Computed values

Compound & Case & Theory & Remark & Shift of the vacuum level from the unmodified surface (against the potential deep in the slab) [eV] \\
\hline
initially clean m-ZrO2(001) after O → 2 F exchange at 8.4 O/nm² (rearranged structure) & 1.07 nm² surface cell & RPBE//r2SCAN+rVV10 & a rebuilt layer, which a real surface needn't reach & 1.34 \\
β-Si3N4(0001) with 6.0 OH and 6.0 NH per nm², after adsorbing 5.3 HCl per nm² & 1.50 nm² cell & r2SCAN+rVV10 & a rebuilt layer, which a real surface needn't reach; the starting surface has a lower form & 0.56 \\